Calculated properties

| Crystal | Symmetry | Case | Method | Tensile surface stress averaged over directions [N/m] |
|---|---|---|---|---|
| LaCuSn (10-12) surface | P63/mmc | outermost layer CuSn, subsurface 2 La | r²SCAN | 1.3 |